DFT results

Compound  System  Theory  Remark  Result
TiO2:Ba,Ta (α-PbO2 type, 1 Ba_Ti + 2 Ta_Ti per 16 f.u.)  most stable of the configurations tested, unstressed  DFT-PBEsol  the same calculation in r2SCAN+rVV10 missed its lab check; the rutile cell is partly reconstructed; the rutile cell can't hold a distortion that may lower it; the α-PbO2-type cell is partly reconstructed; these methods wrongly put other TiO2 phases below rutile; the α-PbO2-type cell's phonons weren't tested  ΔE vs. rutile -79.6 meV per formula unit
bare (100) face of TiN  reaction [C6H5N]H* + TiCl4 → [C6H5N]TiCl3* + HCl at a full inhibitor layer of aniline (bound by aniline → C6H6N* + ½ H2; 4.5 per nm²), less one molecule per cell,, 1.78 nm² periodic slab model  r2SCAN+rVV10  not checked against measurements; a lower path may exist; the top may be a constrained point on the way into the layer  energy of the transition state with respect to the separated reactants -0.15 eV
16-cation-layer free-standing (11-20) slab of hexagonal wurtzite GaN (P63mc)  bare surfaces  r2SCAN+rVV10  not checked against measurements  γ_surf (mean of both faces) 2.19 J m-2; relative energy (bulk P63mc wurtzite taken as zero) 244.7 meV per cation; absolute difference in E_vac between the top and bottom surfaces 0.01 eV
Pr-doped polar orthorhombic ZrO2 (Pca2₁) with Pr on 6.25% of cation sites and charge-compensating vacancies on 1.56% of O sites  0 GPa, Zr30Pr2O63 quasirandom supercell, single configuration  r2SCAN+rVV10  -  mass density 6.058 g/cc; effective IR-active phonon frequency 293 cm-1
the aqueous equilibrium [ZrF(OH)3(H2O)2] + HF ⇌ [ZrF2(OH)2(H2O)2] + H2O  -  r2SCAN-D4/SMD//B3LYP-D4 with no outer waters  not checked against measurements, and ωB97M-V/SMD's mean absolute error on binding constants is 8.1 log units  logarithm of the equilibrium constant (log_10 K) at 25 °C 11.5
amorphous In-Ga-Zn-O (In:Ga:Zn = 1:2:1)  O atom (neighbours In at 2.15 Å (which has 5 O), In at 2.17 Å (5 O), In at 2.18 Å (5 O), In at 2.19 Å (6 O); 2.79 Å from the defect) at an O vacancy (charge +1; the missing O was bonded to 2 In, 1 Ga and 1 Zn; nearest metals Zn at 2.1 Å, In at 2.2 Å, In at 2.3 Å, Ga at 2.5 Å and In at 3.3 Å)  HSE06 on r2SCAN geometries  a learned potential made the glass; this form is never the stable one in HSE06  s-like net spin within the atom's PAW radius 0.007 electrons; p-projected spin density integrated over the atomic PAW sphere 0.037 electrons
N2H4 adsorbed on Ru(0001) precovered with 1 ML H in fcc hollows  intact molecule, surface coverage 0.99 nm^-2  rev-vdW-DF2  -  shortest N(adsorbate)-Ru(surface) bond length 2.37 Å
antimony-doped SiGe (F-43m) with a dopant concentration of 3.7×10²⁰ atoms/cm³ (1.56% of the germanium replaced)  chemically ordered alloy, periodic neutral impurities, r2SCAN lattice of the undoped host, spin-orbit coupling neglected  HSE06 on r2SCAN geometries  not checked against measurements  undoped-host L-valley offset E_L − E_c 0.427 eV; dopant-induced change in the L-valley offset from the conduction band edge 0.011 eV
AlMe3 adsorbed on chlorinated α-Al2O3(0001), with 5.1 terminal Cl and 5.1 bridging OH per nm²  intact molecule, surface coverage 0.73 nm^-2  RPBE-D3//r2SCAN+rVV10  not checked against measurements; counts from the monomer, though the vapour can be largely dimers; at best metastable, as a reacted form is lower in r2SCAN+rVV10  adsorption energy, defined as E(adsorbate/surface) − E(surface) − E(free adsorbate) -0.41 eV
gas-phase complex formed between MoO2F2 and H2O prior to the addition step that gives MoO(OH)2F2  spin multiplicity 1  r2SCAN-D4//ωB97X-D3(BJ)  not checked against measurements  relative enthalpy ΔH at 298 K (isolated reactants taken as zero) -49.7 kJ mol⁻¹
gaseous FeI2(CO)2  name: dicarbonyldiiodoiron  PBE0-D3(BJ)//ωB97X-D3(BJ)  not checked against measurements; a ground state's spin is unsure; probably a little low, as the bonds to iodine come out too short  EA_v 2.35 eV
molybdenum  Ru–vacancy pair moving on the Mo sublattice, path: the lowest for long-range travel  RPBE  a rival form or path lies close; the same calculation in PBEsol missed its lab check  activation volume for migration (positive when the barrier increases with pressure) 0.0 Å^3; strain derivative of the migration barrier for biaxial strain in the (110) plane (tensile positive), minimum over orientations -54 meV/%; dE_m/dε for in-plane biaxial strain, (110) plane (ε > 0 in tension, max. over orientations) 30 meV/%; min. dE_m/dε over orientations (uniaxial stress ∥ [100], tensile ε > 0) -16 meV/%; max. dE_m/dε over orientations (uniaxial stress ∥ [100], tensile ε > 0) 7 meV/%